DFT results

## amorphous As2Se3, reaction As-As + HCl → As-Cl + H-As of one molecule with one As-As bond, at one 2.55 Å bond picked for a low transition state, with the attacked As bonded to 2 Se and 1 As, and the leaving As to 1 Se and 2 As at angles of 85° and 101° to the bond, with the molecule beside it, before it reacts
r2SCAN+rVV10 results
remark: a learned potential made the glass
net atomic charge on the attacked As (Bader): 0.36 e
net atomic charge of the leaving As from Bader analysis: 0.23 e
atoms-in-molecules (AIM) net charge of the molecule's chlorine: -0.43 e
net Bader charge on the transferring H: 0.33 e